Calculated properties

With r2SCAN meta-GGA, we obtain for BaCu4Ga2 in #140 a reflectance at 450 nm of 47 %, a reflectance at 550 nm of 46 %, a reflectance at 633 nm of 53 % and a reflectance at 650 nm of 56 %. With r2SCAN meta-GGA, we obtain for ScSe (scandium monoselenide) in #194 a reflectance at 450 nm of 10 %, a reflectance at 550 nm of 35 %, a reflectance at 633 nm of 50 % and a reflectance at 650 nm of 51 %. With r2SCAN meta-GGA, we obtain for PdRh4Ru2 in #166 a reflectance at 450 nm of 76 %, a reflectance at 550 nm of 80 %, a reflectance at 633 nm of 81 % and a reflectance at 650 nm of 81 %. Calculations on Y2Rh3Al in R-3m with r2SCAN meta-GGA yield a reflectance at 450 nm of 59 %, a reflectance at 550 nm of 57 %, a reflectance at 633 nm of 56 % and a reflectance at 650 nm of 56 %. With r2SCAN meta-GGA, we obtain for ordered In0.0625Ga0.875Al0.0625 in #38 a reflectance at 450 nm of 93 %, a reflectance at 550 nm of 93 %, a reflectance at 633 nm of 93 % and a reflectance at 650 nm of 93 %. Calculations on B2RhRuSr in #119 with r2SCAN meta-GGA yield a reflectance at 450 nm of 30 %, a reflectance at 550 nm of 39 %, a reflectance at 633 nm of 36 % and a reflectance at 650 nm of 35 %. With r2SCAN meta-GGA, we obtain for Zr5NbRu4 in P4/mmm a reflectance at 450 nm of 50 %, a reflectance at 550 nm of 52 %, a reflectance at 633 nm of 56 % and a reflectance at 650 nm of 57 %. Calculations on FePdPt2 in #160 with r2SCAN meta-GGA yield a reflectance at 450 nm of 61 %, a reflectance at 550 nm of 65 %, a reflectance at 633 nm of 67 % and a reflectance at 650 nm of 68 %. With r2SCAN meta-GGA, we obtain for CHfTeZr in #164 a reflectance at 450 nm of 35 %, a reflectance at 550 nm of 42 %, a reflectance at 633 nm of 50 % and a reflectance at 650 nm of 51 %. With r2SCAN meta-GGA, we obtain for CaGePd2 in #63 a reflectance at 450 nm of 48 %, a reflectance at 550 nm of 53 %, a reflectance at 633 nm of 58 % and a reflectance at 650 nm of 59 %. With r2SCAN meta-GGA, we obtain for Hf2PZn in #11 a reflectance at 450 nm of 44 %, a reflectance at 550 nm of 46 %, a reflectance at 633 nm of 49 % and a reflectance at 650 nm of 49 %. Calculations on Ba3GaZn in #63 with r²SCAN+rVV10 yield a reflectance at 450 nm of 60 %, a reflectance at 550 nm of 62 %, a reflectance at 633 nm of 61 % and a reflectance at 650 nm of 61 %. With r2SCAN meta-GGA, we obtain for B4PtSc in #55 a reflectance at 450 nm of 41 %, a reflectance at 550 nm of 39 %, a reflectance at 633 nm of 39 % and a reflectance at 650 nm of 40 %. Calculations on Ga2Sc2Zn in #127 with r2SCAN meta-GGA yield a reflectance at 450 nm of 51 %, a reflectance at 550 nm of 51 %, a reflectance at 633 nm of 53 % and a reflectance at 650 nm of 55 %. Calculations on Ni6SnTa in #123 with r2SCAN meta-GGA yield a reflectance at 450 nm of 54 %, a reflectance at 550 nm of 60 %, a reflectance at 633 nm of 61 % and a reflectance at 650 nm of 62 %. Calculations on GePt6Y2 in #12 with r2SCAN meta-GGA yield a reflectance at 450 nm of 54 %, a reflectance at 550 nm of 55 %, a reflectance at 633 nm of 57 % and a reflectance at 650 nm of 57 %. With r2SCAN meta-GGA, we obtain for B4Fe5Y2 in #69 a reflectance at 450 nm of 45 %, a reflectance at 550 nm of 46 %, a reflectance at 633 nm of 47 % and a reflectance at 650 nm of 48 %. Calculations on Hf2GaSi in P21/m with r2SCAN meta-GGA yield a reflectance at 450 nm of 46 %, a reflectance at 550 nm of 47 %, a reflectance at 633 nm of 48 % and a reflectance at 650 nm of 48 %. With r2SCAN meta-GGA, we obtain for ordered CaMg0.5Zn1.5Al2 in #115 a reflectance at 450 nm of 58 %, a reflectance at 550 nm of 58 %, a reflectance at 633 nm of 60 % and a reflectance at 650 nm of 60 %. With r2SCAN meta-GGA, we obtain for CuFe2Ni in #47 a reflectance at 450 nm of 55 %, a reflectance at 550 nm of 60 %, a reflectance at 633 nm of 61 % and a reflectance at 650 nm of 60 %. Calculations on C3NO2Ti6 in #12 with r2SCAN meta-GGA yield a reflectance at 450 nm of 25 %, a reflectance at 550 nm of 33 %, a reflectance at 633 nm of 57 % and a reflectance at 650 nm of 61 %. Calculations on CoTi3Zn2 in #123 with r2SCAN meta-GGA yield a reflectance at 450 nm of 51 %, a reflectance at 550 nm of 50 %, a reflectance at 633 nm of 50 % and a reflectance at 650 nm of 50 %. Calculations on Sc2HfTiP4 in P2/m with r2SCAN meta-GGA yield a reflectance at 450 nm of 38 %, a reflectance at 550 nm of 38 %, a reflectance at 633 nm of 38 % and a reflectance at 650 nm of 38 %. With r2SCAN meta-GGA, we obtain for GeInMg2Rh4 in #123 a reflectance at 450 nm of 46 %, a reflectance at 550 nm of 53 %, a reflectance at 633 nm of 52 % and a reflectance at 650 nm of 52 %.